Simulation summary

Formula; Symmetry; Case; Theory; Remark; Result
orthorhombic La4GeTe3; Cmmm; -; hybrid DFT (HSE06); -; average DOS within approximately ±0.4 eV of the Fermi level 0.361 states/eV per atom
tetragonal silver tantalate; -; -; GW (G0W0 from r2SCAN); -; theoretical minimum direct energy gap 3.362 eV
tetragonal BiSO; I4/mmm; (100) slab, 7.8-Å-thick slab; DFT (r2SCAN); -; CBM depth below vacuum 3.52 eV
tetragonal HfTiNbSn; P4mm; (110) slab, 7.4-Å-thick slab; DFT (r2SCAN); -; theoretical bandgap energy 0.00 eV
HNiOF; R3m; Bi substituting for Ni, 1 in 7; DFT (PBEsol); -; "net spin magnetisation per cell 11 Bohr magnetons; maximum local spin moment 1.517 Bohr magnetons"
Cd5STe4; I4/m; -; DFT (PBEsol); -; volume 25.4 Å^3/atom
trigonal PtNi2Cu3; P3m1; -; hybrid DFT (HSE06); -; "average DOS within approximately ±0.2 eV of the Fermi level 0.298 states/eV per atom; spin polarization around the Fermi energy -18.71 %; maximum local spin moment 1.163 Bohr magnetons"
W3Mo2Si10; I4/mmm; -; optB88-vdW; doubtful: it includes the strain energy of another functional's geometry; E_f -0.24 eV/atom
rhombohedral Rh4Cu; R-3m; (10-11) slab, 4.6-Å-thick slab; DFT (r2SCAN); -; electron work function 4.94 eV
tetragonal VSn2; I4/mcm; -; DFT (r2SCAN); -; "unit cell dimension a 6.765 Å; c lattice constant 5.267 Å; density ρ 7.946 g cm⁻³; avg. NN distance r_NN 2.780 Å; minimum distance between any two atoms 2.634 Å"
monoclinic ordered Mg0.2Cd0.4Zn0.4S; Cm; (010) slab, 7.9-Å-thick slab; DFT (r2SCAN); -; surface energy σ 0.51 J/m²
tetragonal ScCo2In; P4/mmm; neutral Sc antisite on the In site, calculated in a cell of 32 atoms; DFT (PBEsol); -; average DOS within approximately ±0.4 eV of the Fermi level 0.570 states/eV per atom
monoclinic In2Ti2O7; C2/m; (110) slab, 10.4-Å-thick slab; MS-B86bl; doubtful: it includes the strain energy of another functional's geometry; surface energy σ 0.78 J/m²
cotunnite-type calcium hydride; -; neutral missing Ca atom, supercell size: 24 atoms, chemical potential limit: Ca-rich; TPSS; doubtful: it includes the strain energy of another functional's geometry; defect formation energy 4.16 eV
cubic Co2ZnSi; Fm-3m; -; vdW-DF-cx; -; mean magnitude of the group velocity on the Fermi surface 2.644 10⁵ m/s
monoclinic strontium pyrotantalate (Sr2Ta2O7); C2/m; Cl substitutional on O (3-fold site), 1 out of 21; hybrid DFT (HSE06); doubtful: differences from other cells or methods may come from unequal k-meshes, smearings or other settings; maximum local spin moment 0.248 Bohr magnetons
Ca2CrSbO6; P21/c; -; DFT (PBEsol); doubtful; electron band mass 2.19 mₑ
orthorhombic Ca6Zn5Ga; Cmmm; neutral missing Zn atom (site 1 of 3), calculated in a cell of 36 atoms; DFT (PBEsol); -; average DOS within approximately ±0.4 eV of the Fermi level 0.644 states/eV per atom
monoclinic Ca2MoO5; C2; (100) slab, 8.6-Å-thick slab; DFT (PBEsol); -; CBM depth below vacuum 2.68 eV
cubic Ir7Ga; Fm-3m; Hg substitutional on Ga, 1 out of 4; DFT (PBEsol); doubtful; average DOS within approximately ±0.4 eV of the Fermi level 0.835 states/eV per atom
tetragonal Fe5Ni4; I4/mmm; Ru substitutional on Fe (next to 4 Fe and 8 Ni), 1 out of 15; DFT (r2SCAN); -; "unit cell dimension a 7.522 Å; c lattice constant 3.645 Å; mean dopant-site bond length (CN = 12) 2.537 Å; change in average atomic volume 1.240 %"
rhombohedral La2CoAlO6; R-3; (11-20) slab, 10.7-Å-thick slab; EV93; -; ionisation energy 4.54 eV
monoclinic lutetia; C2/m; neutral interstitial Li, supercell size: 30 atoms, chemical potential limit: Lu-rich; OFR2; doubtful: it includes the strain energy of another functional's geometry; defect formation energy 2.07 eV
Nb2WCrC2; P4mm; neutral Nb-on-W antisite, 24-atom cell, from the pure elements; DFT (r2SCAN); -; defect formation energy -0.33 eV